Calculated properties

ZrCoSi [Cmcm] was studied in r2SCAN meta-GGA, where its cell parameter a equals 3.518 Å, its b-axis lattice constant equals 9.686 Å, its c-axis length equals 5.151 Å, its density ρ equals 6.744 g cm⁻³, its average nearest-neighbor distance ⟨dNN⟩ equals 2.460 Å and its average distance between Co and its 6 nearest neighbours equals 2.409 Å.
Within DFT (PBEsol), Ru2Ir2Co3 [Cm] is found to have a cell parameter a of 4.557 Å, a b-axis lattice constant of 2.633 Å, a c-axis length of 14.70 Å, a density ρ of 14.46 g cm⁻³, an average nearest-neighbor distance ⟨dNN⟩ of 2.540 Å and an average distance between Ir and its 12 nearest neighbours of 2.621 Å.
S substituting for Se (4-fold site) in Ag2SiSe3 [P21/c] (1 in 12) was studied in r2SCAN meta-GGA, where its cell parameter a equals 6.831 Å, its b-axis lattice constant equals 6.950 Å, its c-axis length equals 13.76 Å, its avg. dopant–NN distance equals 2.094 Å and its ΔV_atom/V_atom equals -1.186 %.
Within r2SCAN meta-GGA, Zn_Pd (site 1 of 4) in TaPd9Sb2 [P4/mmm] (5.56% Zn-doped) is found to have a cell parameter a of 3.982 Å, a c-axis length of 12.21 Å, an avg. dopant–NN distance (12 neighbors) of 2.723 Å and a ΔV_atom/V_atom of 0.881 %.
Mn_Co in CaCoSb2 [P4/nmm] (1 out of 8) was studied in r2SCAN meta-GGA, where its cell parameter a equals 4.335 Å, its c-axis length equals 10.18 Å, its avg. dopant–NN distance (4 neighbors) equals 2.674 Å and its ΔV_atom/V_atom equals 1.847 %.
Within r2SCAN meta-GGA, Nb substituting for Ti (site 3 of 3) in Li2Ti3O7 [P21/m] (1 in 12) is found to have a cell parameter a of 7.559 Å, a b-axis lattice constant of 3.747 Å, a c-axis length of 9.393 Å, an avg. dopant–NN distance (5 neighbors) of 1.959 Å and a ΔV_atom/V_atom of 1.183 %.
Within r2SCAN meta-GGA, LaMnFeSi2 [I-4m2] is found to have a cell parameter a of 4.114 Å, a c-axis length of 10.60 Å, a density ρ of 5.662 g cm⁻³, an average nearest-neighbor distance ⟨dNN⟩ of 2.620 Å and a minimum distance between any two atoms of 2.482 Å.
Within r2SCAN meta-GGA, Bi_Sr in double perovskite strontium aluminum tantalate [Fm-3m] (1 out of 8) is found to have a cell parameter a of 7.798 Å, an avg. dopant–NN distance (12 neighbors) of 2.791 Å and a ΔV_atom/V_atom of 0.434 %.
Within r2SCAN meta-GGA, Sc_Ta in ZrTa4 [I4/m] (1 out of 20) is found to have a cell parameter a of 7.566 Å, a c-axis length of 3.348 Å, an avg. dopant–NN distance (14 neighbors) of 3.157 Å and a ΔV_atom/V_atom of 0.950 %.
Al_Ga in GaSiTe4 [I-4] (1 out of 8) was studied in r2SCAN meta-GGA, where its cell parameter a equals 6.046 Å, its c-axis length equals 10.71 Å, its avg. dopant–NN distance (4 neighbors) equals 2.630 Å and its ΔV_atom/V_atom equals 0.166 %.
ordered Cd0.2Hg0.4Zn0.4Te [I-4m2] was studied in HSE06 hybrid DFT, where its cell parameter a equals 4.514 Å, its c-axis length equals 32.10 Å, its density ρ equals 6.511 g cm⁻³, its average nearest-neighbor distance ⟨dNN⟩ equals 2.742 Å and its minimum distance between any two atoms equals 2.687 Å.
Within DFT (PBEsol), PdNi [P3m1] is found to have a cell parameter a of 2.643 Å, a c-axis length of 8.407 Å, a density ρ of 10.78 g cm⁻³, an average nearest-neighbor distance ⟨dNN⟩ of 2.500 Å and a minimum distance between any two atoms of 2.403 Å.